Simulation summary

Calculations on Np3ThRb3Se8 in #12 with r2SCAN+rVV10 yield a spontaneous magnetization of 0.27 T.

With r2SCAN+rVV10, we obtain for Cr4GeTe8 in #216 a spontaneous magnetization of 0.37 T and a spin polarization P at the Fermi energy of 49 %.

Calculations on BiZnY4 in #216 with DFT (r2SCAN) yield a spontaneous magnetization of 0.098 T and a spin polarization P at the Fermi energy of 59 %.

Calculations on Fe5TaHf2B2 in #127 with DFT (r2SCAN) yield a spontaneous magnetization of 0.11 T and a spin polarization P at the Fermi energy of -26 %.

With r2SCAN+U+rVV10, we obtain for CsPbCo2Cl8 in R-3 a spontaneous magnetization of 0.24 T and a spin polarization P at the Fermi energy of 26 %.

With DFT (r2SCAN), we obtain for ScZrN in P3m1 a spontaneous magnetization of 0.060 T and a spin polarization P at the Fermi energy of 73 %.

Calculations on Co2IrPd in P4/mmm with DFT (r2SCAN) yield a spontaneous magnetization of 1.21 T and a spin polarization P at the Fermi energy of -50 %.

With DFT (r2SCAN), we obtain for Os2GdB2 in #70 a spontaneous magnetization of 1.11 T and a spin polarization P at the Fermi energy of 15 %.